## a-SiO2 with a surface OH coverage of 4.1 per nm², diethyl sulfide adsorbed, 1.45 nm² of surface per supercell
r2SCAN+rVV10 results
remark: not checked against measurements; one patch of a glass that a learned potential made; the slab has a lower form
adsorption energy of the intact molecule, negative when bound: -0.97 eV

## a-Al2O3 with a surface OH coverage of 7.2 per nm², reaction [C4H12NSi]* + Mo(C6H6)2 → [C4H12NSi]Mo(C6H6)* + C6H6 at a full inhibitor layer of bis(dimethylamino)dimethylsilane (bound by SiMe2(NMe2)2 + H* → SiC4H12N* + C2H7N; 1.8 per nm²), 1.11 nm² of surface per supercell
optB88-vdW//r2SCAN+rVV10 results
remark: not checked against measurements; a structure isn't fully relaxed; from a constrained structure, not a true saddle; one patch of a glass that a learned potential made; the slab has a lower form; the true top may be higher
transition-state energy relative to the separated reactants: 1.49 eV

## isolated niobium atom on a free-standing hexagonal BN monolayer with a quadruple vacancy, formed by removing one B atom and the three atoms bonded to it, relaxed adsorption geometry
r2SCAN+rVV10 results
QB(Nb): 0.81 e
Hirshfeld spin moment of Nb: 3.01 μB
M_tot: 5 μB
closest Nb–B distance: 2.44 Å

## splitting of surface-bound OH into adsorbed hydrogen and oxygen atoms on Co/Si-terminated CoSi(100)
harmonic transition-state theory on rev-vdW-DF2 results
remark: this method missed its lab check on barriers
log10 k_fwd (s⁻¹) at 200 °C: 2.5
log10 k_fwd (s⁻¹) at 300 °C: 4.3
log10 k_fwd (s⁻¹) at 400 °C: 5.6
log10 of the reverse reaction rate per site in s⁻¹ at unit coverages and 300 °C: 5.4

## CH3 adsorbed on the Cu(111) surface
detailed balance with unit sticking on r2SCAN+rVV10//rev-vdW-DF2 results
remark: the same calculation in rev-vdW-DF2 missed its lab check on binding energies
log10(k_des/s⁻¹) at 200 °C: -0.9
log10(k_des/s⁻¹) at 300 °C: 2.0
log10(k_des/s⁻¹) at 400 °C: 4.1

## bare Rh(111) surface, C atom (in C8H10O2Ru; bonded to O and Ru, and to Rh of the surface; one of 2 alike) of the adsorbed product of the step Ru(dmbd)(CO)3 → Ru(dmbd)(CO)2* + CO* (dmbd = 2,3-dimethylbutadiene), coverage = 1.01/nm2
r2SCAN ΔSCF on r2SCAN+rVV10 geometries results
remark: not checked against measurements; the product may have lower forms
shift in carbon 1s binding energy, after adding the work function of the surface without adsorbates, from that of carbon bonded to oxygen and ruthenium in Ru(dmbd)(CO)3 vapor: -2.34 eV
initial-state part of the C 1s shift (relative to C bonded to O and Ru in gaseous Ru(dmbd)(CO)3, after adding the adsorbate-free surface's work function): 0.31 eV
final-state (screening) part of the C 1s shift (relative to C bonded to O and Ru in gaseous Ru(dmbd)(CO)3, after adding the adsorbate-free surface's work function): -2.65 eV

## gas-phase dissociative electron attachment e⁻ + SiH(OEt)2 → SiH(OEt)⁻ + OEt
CCSD(T)//ωB97X-D3(BJ) results
remark: not checked against measurements; a structure keeps a stray imaginary mode
thermodynamic threshold energy at 0 K: 2.98 eV

## O-site vacancy in the amorphous phase of InGaZnO4, averaged over 5 sites, each O site surrounded by 2 In + 1 Zn, Fermi level at the conduction band minimum, referenced to ½O2
DFT-HSE06 results
remark: a learned potential made the glass; not checked against measurements
E^f (q = +2): 2.92 eV

## amorphous In-Ga oxide (In:Ga = 1:1), O atom (bonded to 4 In; 3.67 Å from the defect) at an O vacancy (charge 0; the missing O was bonded to 4 In; nearest metals In at 1.7 Å, In at 2.1 Å, In at 2.5 Å, In at 2.6 Å and Ga at 3.8 Å)
DFT-r2SCAN results
remark: not checked against measurements; a learned potential made the glass; includes a lasting rearrangement of the glass; with the core hole its sign may differ
initial-state O 1s core-level binding energy shift relative to the O average in the defect-free film: 0.18 eV
defect-induced initial-state shift in the O 1s binding energy of the same atom: -0.06 eV

## pristine W(110), reaction HfCp(NMe2)3 → C11H22HfN3* + H* (by C-H scission; HfCp(NMe2)3 = (cyclopentadienyl)tris(dimethylamido)hafnium) at a full inhibitor layer of trimethoxy(phenyl)silane (bound by SiPh(OMe)3 → SiC9H13O3* + ½ H2; 1.3 per nm²), less one molecule per cell,, 1.48 nm² of surface per supercell
r2SCAN+rVV10 results
remark: an unconfirmed saddle
C–H distance of the forming or breaking bond in the activated complex: 1.51 Å
H–W distance of the forming or breaking bond in the activated complex: 1.81 Å
C–W distance of the forming or breaking bond in the activated complex: 2.41 Å

## SnO2:Ti (P42/mnm, 3.12% of Sn sites, [Ti] = 8.6×10²⁰ cm⁻³), without spin-orbit coupling, periodic arrangement of neutral dopant atoms, undoped bulk r2SCAN cell dimensions
HSE06 on r2SCAN geometries results
remark: not checked against measurements
mean energy of the lowest Ti d level in the conduction band (above the valence band edge): 4.28 eV
bottom of the lowest Ti d level in the conduction band (above the valence band edge): 4.25 eV
top of the lowest Ti d level in the conduction band (above the valence band edge): 4.29 eV
filling of the lowest Ti d level in the conduction band: 0.0 %
share on Ti of the lowest Ti d level in the conduction band: 80 %

## a-GaZnO (Ga:Zn = 5:1), O atom (neighbours Ga at 1.80 Å (which has 4 O), Ga at 1.83 Å (3 O); 2.72 Å from the defect) at an O vacancy holding one H (charge 0; as H on metal; the missing O was bonded to 3 Ga; nearest metals Ga at 1.7 Å, Ga at 1.9 Å, Ga at 2.1 Å, Ga at 3.4 Å and Ga at 3.5 Å)
DFT-r2SCAN results
remark: not checked against measurements; a learned potential made the glass; it may ionize in a larger cell; this form is never the stable one in HSE06
one-third of the trace of the ¹⁷O hyperfine tensor: -130 MHz
¹⁷O hyperfine principal value (smallest in magnitude): -115 MHz
intermediate-magnitude principal component of the oxygen-17 hyperfine interaction: -115 MHz
principal value of A(¹⁷O) with the largest magnitude: -160 MHz